DFT results

1. a perfect crystal of bcc Mo, pulled normal to (321) at 0 K with the lateral lattice held and no shear, in its smallest cell, which allows no slip, tension positive: RPBE normal traction at 18% strain 35.7 GPa, normal traction at 21% strain 37.5 GPa, normal traction at 24% strain 38.7 GPa, normal traction at 27% strain 39.4 GPa, normal traction at 30% strain 39.7 GPa, normal traction at 33% strain 39.8 GPa